First-principles data

According to PBE, a neutral nickel monovacancy in nickeline (nickel arsenide) (32-atom cell) has a mean density of states in a window of roughly ±0.4 eV centred on E_F of 0.565 states/eV per atom.
At the PBEsol level, a neutral B vacancy in Be2TaVB2 (P-6m2) (24-atom cell) shows a mean density of states in a window of roughly ±0.4 eV centred on E_F of 0.322 states/eV per atom.
At the PBEsol level, SnSi₄Ge₅ (Cm, no. 8) shows a mean density of states in a window of roughly ±0.4 eV centred on E_F of 0.074 states/eV per atom.
According to LDA, rock-salt indium nitride (Fm3̄m, no. 225) has a mean density of states in a window of roughly ±0.4 eV centred on E_F of 0.032 states/eV per atom.
At the rev-vdW-DF2 level, cubic perovskite SrTaO₃ (Pm3̄m, no. 221) (remark: doubtful) shows a mean density of states in a window of roughly ±0.4 eV centred on E_F of 0.250 states/eV per atom.
At the WC level, Si2GeC (P-4m2) shows a mean density of states in a window of roughly ±0.4 eV centred on E_F of 0.196 states/eV per atom.
At the LDA level, Cu2Al3 (P-3m1) (under +1.6% of biaxial strain in the (0001) plane) shows a mean density of states in a window of roughly ±0.4 eV centred on E_F of 0.293 states/eV per atom.
According to PBE, α-sodium ferrite (remark: not the ground state) has a mean density of states in a window of roughly ±0.4 eV centred on E_F of 0.451 states/eV per atom, a spin polarization near E_F of -1.75 % and a maximum local spin moment of 3.822 μB. Measurements on NaFeO2 (β, Pna21) find an ordered moment of 4.2 μB (for Fe, 290 K).
According to PBEsol, a silver atom occupying a lithium lattice site (site 1 of 2) in Li₆CuAl (P6̄m2, no. 187) (16.7% Ag) has a mean density of states in a window of roughly ±0.4 eV centred on E_F of 0.341 states/eV per atom.
According to PBEsol, neutral interstitial hydrogen in Ti₈C₅ (R3̄m, no. 166) (26-atom cell) has a mean density of states in a window of roughly ±0.4 eV centred on E_F of 0.472 states/eV per atom.
At the PBEsol level, MnP-type nickel monosilicide shows a mean density of states in a window of roughly ±0.4 eV centred on E_F of 0.264 states/eV per atom.
At the r²SCAN level, Sr₂TiNbO₆ (Fm3̄m, no. 225) shows a mean density of states in a window of roughly ±0.4 eV centred on E_F of 0.215 states/eV per atom.
At the SCAN level, LaB6 (Pm-3m) (remark: doubtful) shows a mean density of states in a window of roughly ±0.4 eV centred on E_F of 0.126 states/eV per atom.
At the PBE level, a neutral nitrogen monovacancy in HfZrN₂ (P6̄m2, no. 187) (36-atom cell) shows a mean density of states in a window of roughly ±0.4 eV centred on E_F of 0.285 states/eV per atom.
At the TPSS level, a neutral Sn vacancy in NiAs-type PtSn (P63/mmc) (32-atom cell) shows a mean density of states in a window of roughly ±0.4 eV centred on E_F of 0.386 states/eV per atom.
According to r²SCAN, a phosphorus atom occupying a silicon lattice site (next to 3 C) in Si₃C (R3̄m, no. 166) (4.17% P) has a mean density of states in a window of roughly ±0.4 eV centred on E_F of 0.173 states/eV per atom.
According to PBEsol, Hf₂ZrAl (Pmm2, no. 25) has a mean density of states in a window of roughly ±0.4 eV centred on E_F of 0.922 states/eV per atom.
According to r²SCAN+rVV10, W2Ga5 (P4/mbm) has a mean density of states in a window of roughly ±0.4 eV centred on E_F of 0.379 states/eV per atom.
At the PBE level, neutral interstitial oxygen in KMnAs (P4/nmm, no. 129) (24-atom cell) (remark: doubtful) shows a mean density of states in a window of roughly ±0.4 eV centred on E_F of 0.307 states/eV per atom and a spin polarization near E_F of 7.57 %.
According to PBEsol, a phosphorus atom occupying a germanium lattice site (3-fold site) in SnSi₅C₄Ge₂ (P3m1, no. 156) (25% P) has a mean density of states in a window of roughly ±0.4 eV centred on E_F of 0.236 states/eV per atom.
According to PBEsol, Pt5Ga3 (Cmmm) has a mean density of states in a window of roughly ±0.4 eV centred on E_F of 0.307 states/eV per atom.
According to PBE, a bromine atom occupying a sulfur lattice site (next to 6 W) in TiWCS (P6̄m2, no. 187) (1 in 8) has a mean density of states in a window of roughly ±0.4 eV centred on E_F of 0.444 states/eV per atom.
According to LDA, WC-type tantalum carbide has a mean density of states in a window of roughly ±0.4 eV centred on E_F of 0.718 states/eV per atom and a frequency of the highest optical mode at Γ in the computed cell of 551.2 cm^-1.
According to PBEsol, rammelsbergite (nickel diarsenide) has a mean density of states in a window of roughly ±0.4 eV centred on E_F of 0.341 states/eV per atom.